| Crystal | Symmetry | Functional | Remark | Bulk elastic modulus [GPa] |
|---|---|---|---|---|
| WHfS$_{4}$ | C2/m | rVV10 | - | 45 |
| La$_{8}$PdSn$_{2}$ | C2/m | DFT-r2SCAN | doubtful: it relaxed to a cell whose proportions differ from the given one's by over 8% | 38 |